Within DFT-r2SCAN, Pb3Cd2S5 [I4/mmm] (+1.5% biaxial strain in the (100) plane, other dimensions held) is found to have a harmonic average of the effective mass of holes over crystal directions of 0.281 m0, a strain energy E$_{s}$ of 4.819 meV atom⁻¹ and an average in-plane normal stress (+ tensile, − compressive) of 2.021 GPa.